Calculated properties

HSE06 gives the (10-10) surface of TiNi2Si6 (P-3m1) (9.6 Å film) a D(E) averaged from about 0.2 eV below to about 0.2 eV above E_F of 0.265 states/eV per atom. r²SCAN+SOC predicts that the (001) yttrium hypocarbide surface (Fd-3m) (slab thickness = 7.7 Å) has a D(E) averaged from about 0.2 eV below to about 0.2 eV above E_F of 0.589 states/eV per atom. r²SCAN predicts that the (110) FeCo4Ge surface (C2/m) (slab thickness = 12.6 Å) has a D(E) averaged from about 0.2 eV below to about 0.2 eV above E_F of 0.780 states/eV per atom, a spin polarization near the Fermi level of -61.10 % and a largest on-site spin moment of 2.810 μ_B. HSE06 predicts that the (11-20) TiAgIn surface (P63/mmc) (slab thickness = 7.0 Å) has a D(E) averaged from about 0.2 eV below to about 0.2 eV above E_F of 0.698 states/eV per atom.